Simulation summary

Within DFT (r2SCAN), EuAs₂O₆ [P-31m, #162] is found to have a solar absorptivity of the opaque material of 90 %, a luminous transmittance T_lum for a 10 nm thin film of 98 %, a width of the hyperbolic frequency range of 0.00 eV and an average interband dielectric loss factor ε″ over the 800–2500 nm band of 2.5.

Y₄Ge₂C [Cmce, #64] was studied in DFT (r2SCAN), where its solar absorptivity of the opaque material equals 56 %, its luminous transmittance T_lum for a 10 nm thin film equals 30 %, its width of the hyperbolic frequency range equals 0.00 eV and its average interband dielectric loss factor ε″ over the 800–2500 nm band equals 18.

Within DFT (r2SCAN), Ag₂SnSe₂ [R-3m, #166] is found to have a solar absorptivity of the opaque material of 56 %, a luminous transmittance T_lum for a 10 nm thin film of 26 %, a width of the hyperbolic frequency range of 0.00 eV and an average interband dielectric loss factor ε″ over the 800–2500 nm band of 11.

CuIn₂AsS₂ [I-4m2, #119] was studied in DFT (r2SCAN), where its solar absorptivity of the opaque material equals 72 %, its luminous transmittance T_lum for a 10 nm thin film equals 61 %, its width of the hyperbolic frequency range equals 0.00 eV and its average interband dielectric loss factor ε″ over the 800–2500 nm band equals 3.1.